At the HSE06 level, a film of CuInSe2(101) (I-42d) on CdSiAs2(101) (I-42d) (remark: this method missed its lab check) shows a valence band step from CdSiAs2 to CuInSe2 of -0.40 eV and a conduction band step from CdSiAs2 to CuInSe2 of -1.12 eV. At the r2SCAN+rVV10 with HSE06 band edges level, a film of MgCl2(0001) (P-3m1) on ZnSe(110) (F-43m) shows a valence band step from ZnSe to MgCl2 of -2.82 eV and a conduction band step from ZnSe to MgCl2 of 1.84 eV. According to r2SCAN+rVV10 with HSE06 band edges, a film of SnO2(110) (P4_2/mnm) on RbCl(100) (Fm-3m) has a valence band step from RbCl to SnO2 of 0.28 eV and a conduction band step from RbCl to SnO2 of -3.16 eV. At the r2SCAN+rVV10 with dielectric-dependent hybrid r2SCAN band edges level, a film of BeTe(110) (F-43m) on GaP(110) (F-43m) shows a valence band step from GaP to BeTe of 0.27 eV. At the r2SCAN+rVV10 with HSE06 band edges level, a film of TlSe(110) (I4/mcm) on KAuO2(011) (Pmmm) shows a valence band step from KAuO2 to TlSe of 1.71 eV and a conduction band step from KAuO2 to TlSe of -0.66 eV. According to r2SCAN+rVV10 with HSE06 band edges, a film of AlWO4(20-1) (C2/m) on BeTe(110) (F-43m) has a valence band step from BeTe to AlWO4 of -1.98 eV and a conduction band step from BeTe to AlWO4 of -2.04 eV. At the r2SCAN+rVV10 with HSE06 band edges level, a film of Cs2PtC2(10-10) (P-3m1) on GeS(001) (Pnma) shows a valence band step from GeS to Cs2PtC2 of 0.63 eV and a conduction band step from GeS to Cs2PtC2 of 0.46 eV. At the r2SCAN+rVV10 with HSE06 band edges level, Cmcm Al2TiO5(010) on Cmcm Sr2Ta2O7(010) shows a valence band step from Sr2Ta2O7 to Al2TiO5 of -2.38 eV and a conduction band step from Sr2Ta2O7 to Al2TiO5 of -2.02 eV. According to HSE06, P-4m2 InGaAs2(001) [zincblende (100)] on I-42d ZnSnAs2(100), fit 3 (remark: not checked against measurements) has a valence band step from ZnSnAs2 to InGaAs2 of -0.04 eV and a conduction band step from ZnSnAs2 to InGaAs2 of -0.12 eV. According to r2SCAN+rVV10 with HSE06 band edges, P63/m LaBr3(10-10) on F-43m BN(111)B has a valence band step from BN to LaBr3 of -2.23 eV and a conduction band step from BN to LaBr3 of -3.62 eV. According to HSE06, a film of AgAlSe2(101) (I-42d) on MgSiAs2(101) (I-42d), fit 2 (remark: this method missed its lab check) has a valence band step from MgSiAs2 to AgAlSe2 of -0.06 eV and a conduction band step from MgSiAs2 to AgAlSe2 of 0.50 eV. At the r2SCAN+rVV10 with HSE06 band edges level, P213 RuSi(100) on P42/mnm MgTa2O6(100) shows a valence band step from MgTa2O6 to RuSi of 3.16 eV and a conduction band step from MgTa2O6 to RuSi of -0.59 eV. According to r2SCAN+rVV10 with HSE06 band edges, a film of YOF(0001) (R-3m) on BaMg2Bi2(0001) (P-3m1) has a valence band step from BaMg2Bi2 to YOF of -5.27 eV and a conduction band step from BaMg2Bi2 to YOF of 0.82 eV. At the r2SCAN+rVV10 with HSE06 band edges level, a film of InP(110) (F-43m) on CuAlTe2(110) (I-42d) shows a valence band step from CuAlTe2 to InP of -0.41 eV. According to r2SCAN+rVV10 with HSE06 band edges, Fd-3m ZnGa2O4(100) on Pm-3m KMnF3(100) has a valence band step from KMnF3 to ZnGa2O4 of -2.03 eV and a conduction band step from KMnF3 to ZnGa2O4 of -2.68 eV. According to r2SCAN+rVV10 with dielectric-dependent hybrid r2SCAN band edges, F-43m GaSb(110) on F-43m InAs(110), fit 2 (remark: this method missed its lab check) has a valence band step from InAs to GaSb of 0.60 eV and a conduction band step from InAs to GaSb of 0.89 eV. When the interface of GaSb with InAs is measured, the valence band offset is 0.51 eV (in size, (100) face, InAs grown on GaSb at about 500 C, optical) and the conduction band offset is 0.88 eV (in size).